Calculations on the gallium recoil atom in GaSb in F-43m, No. 216 (bonded to 4 Sb, 144-atom cell at 0 K, kicked along [-1 1 0.2], 43° from pointing at a bonded neighbour, on a line that passes 0.6 Å from the Ga atom 4.3 Å ahead, one trajectory after a recoil of 7.57 eV) with r2SCAN molecular dynamics yield a recoil atom displacement after 650.42 fs of 5.42 Å.
With rev-vdW-DF2 on r2SCAN+rVV10 geometries, we obtain for the reaction Y-O + NH3 → Y-NH2 + H-O of one molecule with one Y-O bond in Y2Si2O7 in non-crystalline form (at one 2.39 Å bond picked for a low transition state, with the attacked Y bonded to 8 O, and the leaving O to 1 Si and 2 Y at angles of 92° and 112° to the bond) (remark: the same calculation in r2SCAN+rVV10 missed its lab check on reaction energies; a learned potential made the glass; other bonds change too; the search is unsure in glasses with a metal) an energy change on reaction, starting from the free gas and the gas-free glass (negative when favoured) of 0.27 eV.
With optB88-vdW//rev-vdW-DF2, we obtain for the reaction Si2H6* + F* → SiH3SiH2* + HF* on Si-terminated PtSi(011) (axes b < a < c) precovered with 5.1 F per nm² (1.58 nm² cell) (remark: the same calculation in rev-vdW-DF2 missed its lab check on clean surfaces' barriers; the surface itself rearranges; only an estimate, as no saddle converged) a reverse barrier referenced to the products adsorbed separately of 1.18 eV.
Calculations on the F_O-S_O complex in α-quartz SiO2 in P3221, No. 154 (charge 0, spin 1/2, about C1 symmetry, nucleus: O with 2 Si at 1.60 to 1.61 Å, 2.97 Å from the atom with the most spin) with HSE06 hybrid DFT (remark: this charge is never the stable one) yield a principal component of A(¹⁷O) with the smallest absolute value of -47.6 MHz, a ¹⁷O HFC principal value Aii (second largest in magnitude) of -47.8 MHz, a principal component of A(¹⁷O) with the largest absolute value of -68.4 MHz and a core spin-polarisation contribution to A_iso(¹⁷O) of 4.57 MHz.
Calculations on Ni on Y's site in rhombohedral YOF in R-3m with r2SCAN meta-GGA yield a local magnetic moment on the Ni atom in charge state 0, within its PAW sphere of 1.92 μB, a local magnetic moment on the Ni atom in charge state -1, within its PAW sphere of 1.68 μB and a local magnetic moment on the Ni atom in charge state -2, within its PAW sphere of 0.96 μB.
With HSE06-D3(BJ)//r2SCAN+rVV10, we obtain for the etch step *Zr + *OH + HI(g) → *Zr-I + H2O(g) (HI turning OH into H2O) on m-ZrO2(001) with a bridging OH density of 7.5 nm⁻² (1.07 nm² cell) a computed HOMO–LUMO gap of the thin slab before the step, including surface states of 5.52 eV, a slab valence band maximum (VBM) including surface states, relative to vacuum, before reaction of -7.86 eV, a lowest unoccupied orbital energy of the initial slab on the absolute vacuum scale of -2.35 eV, a computed electronic band gap of the thin slab in the transition structure, with surface states included of 4.81 eV, a computed gap between the highest occupied and lowest unoccupied levels of the thin slab, surface states included, after the step and loss of any gaseous product of 3.59 eV and a top of the slab's occupied states relative to vacuum at the end of the step, with any evolved gas removed of -6.65 eV.
Calculations on one adsorbed H atom on the bare (110) surface of NiAl with r2SCAN+rVV10 yield a nearest Ni neighbor distance at the minimum-energy binding site of 1.68 Å, a zad − z_top(clean) at the lowest-energy site of 0.79 Å, a Bader charge at the preferred adsorption site of -0.45 e and an adatom local spin magnetic moment, magnitude, by Hirshfeld analysis at the energetically most favorable site of 0.00 μB.
Calculations on the N_O-N_O complex in sinoite (Si2N2O) (charge +1, spin 1/2, about Cs symmetry, nucleus: Si with 1 O at 1.62 Å and 3 N at 1.72 to 1.75 Å, 5.59 Å from the atom with the most spin, mean of 2 alike) with r2SCAN on HSE06 geometries (remark: the isotropic part lacks core polarization) yield an isotropic ²⁹Si hyperfine parameter A_iso of -1.94 MHz and a ²⁹Si dipolar hyperfine coupling T (A∥ = a_iso + 2T) of -0.22 MHz.